| Crystal | Symmetry | Method | Electric field gradient (EFG) V_zz at tin nuclei [×10²¹ V/m²] | EFG asymmetry parameter η at the Sn site |
|---|---|---|---|---|
| Ti12Ga3Sn | Pmmm | r2SCAN meta-GGA | 2.10 | 0.10 |